HSE06 hybrid DFT gives Al on Ga's site next to Mn on Ga's site in wurtzite GaN (space group P63mc) (charge -1, spin 5/2, about C1 symmetry, nucleus: Ga with 4 N at 1.90 to 1.96 Å, 3.2 Å from the atom with the most spin) (remark: the isotropic part lacks core polarization) a principal ⁶⁹Ga hyperfine value (smallest in size) of 7.31 MHz, a principal ⁶⁹Ga hyperfine value (middle in size) of 8.15 MHz and a principal ⁶⁹Ga hyperfine value (largest in size) of 9.40 MHz.